Simulation summary

r²SCAN on r²SCAN+rVV10 geometries gives a free-standing (111) slab of nonpolar orthorhombic (Pbcn) HfO2 with 5 cation layers (clean surfaces, biaxial strain ε = -1.5%, indices of the 4.9 × 5.7 × 5.2 Å bulk cell) (remark: not checked against measurements) a ΔE_bulk of the parent crystal at the same strain vs. the strain-free m-phase (P21/c) of 116.4 meV per cation.

PBEsol on r²SCAN+rVV10 geometries predicts that a free-standing (100) slab of nonpolar orthorhombic (Pbcn) ZrO2 with 6 cation layers (clean surfaces, biaxial strain ε = +1.5%, indices of the 5.0 × 5.6 × 5.2 Å bulk cell) (remark: not checked against measurements) has a ΔE_bulk of the parent crystal at the same strain vs. the strain-free m-phase (P21/c) of 162.1 meV per cation.